Task: estimate the DFT (LDA) result for S_As (site 1 of 5) in In2Al5P2As5 [R3m] (1 in 20) (remark: doubtful: it includes the strain energy of another functional's geometry).
Answer: energy of substitution -0.07 eV

Q: What does OFR2 give for NbMo3N4 [P3m1]?
A: The mean density of states in a window of roughly ±0.4 eV centred on EF is 0.367 states/eV per atom.

Task: estimate the DFT-PBEsol result for neutral V_Pb (site 2 of 4) in Pb4Cd3S5Te2 [P1] (28-atom cell).
Answer: mean outward displacement of first-shell atoms from the defect site -0.001 angstrom and displacement d_max of the most displaced host atom 0.238 angstrom

Q: What does DFT-PBEsol give for a (11-20) slab of YZrHCl [R3m] (5.3 Å film)?
A: The geometric slab thickness excluding atomic radii is 3.981 angstrom and the separation of the closest pair of atoms is 2.025 angstrom.